| crystal | space group | system | theory | remark | ⟨vF⟩ [×10⁵ m/s] |
|---|---|---|---|---|---|
| hexagonal CaAuBi intermetallic | P6₃mc, No. 186 | r2SCAN structure | LAK | without dispersion, so weakly bound layers or chains may lie too far apart; its Fermi surface is small, so slight doping could change this greatly | 6.21 |
| cubic palladium copper boride Pd₅Cu₅B₂ | F4̄3m, No. 216 | r2SCAN structure | r2SCAN + SOC | - | 4.35 |